{"compound": "CoPt3Ni2", "space_group": "C2/m", "system": "(001) in-plane biaxial strain of -0.75%", "method": "DFT-PBEsol", "net magnetization [μB/atom]": 0.69}
{"compound": "Cd4Mn2S3Se3", "space_group": "P3m1", "system": "with the lattice vectors of Cd4Zn2S3Se3", "method": "PBEsol+U", "net magnetization [μB/atom]": 0.83}
{"compound": "La2RuAlO6", "space_group": "P4/mmm", "method": "DFT-PBE", "remark": "doubtful", "net magnetization [μB/atom]": 0.06}
{"compound": "rutile cobaltous fluoride", "method": "PBE+U", "remark": "not the ground state", "net magnetization [μB/atom]": 1.00}
{"compound": "FeMnPtNi", "space_group": "Pmmm", "method": "DFT-PBE", "remark": "not the ground state", "net magnetization [μB/atom]": 1.42}
{"compound": "VSn3S8", "space_group": "P2/m", "method": "r²SCAN+rVV10", "net magnetization [μB/atom]": 0.08}
{"compound": "spinel CuV2S4", "system": "under 6 GPa", "method": "DFT-PBEsol", "net magnetization [μB/atom]": 0.00}
{"compound": "Co2PdNi2", "space_group": "R-3m", "system": "under 5 GPa", "method": "DFT-PBEsol", "net magnetization [μB/atom]": 1.03}
{"compound": "VWS2Se2", "space_group": "P-6m2", "method": "PBE+D3(BJ)", "net magnetization [μB/atom]": 0.14}
{"compound": "Pb2MnCdO4", "space_group": "P4/mmm", "method": "vdW-DF-C09", "net magnetization [μB/atom]": 0.00}
{"compound": "Cu3Ni5", "space_group": "I4/mmm", "method": "DFT-r2SCAN", "net magnetization [μB/atom]": 0.31}
{"compound": "MoAu7", "space_group": "Fm-3m", "method": "DFT-PBEsol", "net magnetization [μB/atom]": 0.42}
{"compound": "CaFeB3O7", "space_group": "Cmme", "method": "PBE+U", "net magnetization [μB/atom]": 0.00}
{"compound": "C14 Laves phase TiFe2", "system": "(0001) in-plane biaxial strain of -2.4%", "method": "DFT-PBEsol", "net magnetization [μB/atom]": 0.22}
{"compound": "Gd3Pt4Au7", "space_group": "Pnnm", "method": "PBE+U", "net magnetization [μB/atom]": 1.54}
{"compound": "ScVW", "space_group": "Imma", "method": "DFT (LDA)", "net magnetization [μB/atom]": 0.00}